DFT results

Q: What does GGA-PBEsol give for TiV3In2C2 (P3m1) (remark: without LO-TO splitting)?
A: The highest optical phonon frequency at Γ is 690 1/cm.